With DFT-HSE06, we obtain for P3Cl14Br (I4/m) (uniaxial [110] strain of -2%) a CBM effective mass of 0.66 m_e.
With r²SCAN+D3(BJ), we obtain for HgInBr4 (P-1) (at the lattice parameters of HgGaBr4) a CBM effective mass of 0.84 m_e.
Calculations on alpha-Na2UO4 (sheared by +1.5% between the [010] and [100] axes) with r²SCAN+D4 (remark: doubtful) yield a CBM effective mass of 9.25 m_e.
With DFT-PBEsol, we obtain for post-perovskite MgGeO3 (+1% (001) biaxial strain) a CBM effective mass of 0.27 m_e.